First-principles data

DD-r2SCAN run on monoclinic ZrO2 (P21/c), Y on Zr's site, net spin 2 μB at charge +1 and 1 μB at charge 0, in a metastable form at charge 0 (remark: the same atoms are lower as another defect; the carrier changes its orbital on the way; the host also self-traps holes; from an extrapolated curve; such barriers missed their lab check, and real ones can be far lower) finished: classical capture barrier from the configuration-coordinate curves (hole capture at charge 0) = 0.02 eV, Marcus capture barrier (hole capture at charge 0) = 0.03 eV
hybrid DFT (HSE06) run on monoclinic gallium oxide, H_i–C_O complex, on O bonded to 3 Ga at 1.91 Å on average, magnetization 1 μB per cell at charge 0 and 0 μB per cell at charge -1 (remark: one charge is never the lowest (negative U); the host also self-traps holes; from an extrapolated curve; such barriers missed their lab check, and real ones can be far lower) finished: classical capture barrier from the configuration-coordinate curves (hole capture at charge -1) = 0.52 eV